{"compound": "La2Pd6Sn", "space_group": "P-3m1", "system": "(10-11) surface, 7.7 Å film", "method": "HSE06", "work function Φ [eV]": 2.81}
{"compound": "UAuSn", "space_group": "P63/mmc", "system": "(11-20) surface, 10.0 Å film", "method": "N12", "near-Fermi-level density of states (DOS, window half-width ≈ 0.2 eV) [states/eV per atom]": 1.342, "spin polarization near the Fermi level [%]": 62.36, "largest local spin magnetic moment μ_spin [Bohr magnetons]": 2.960}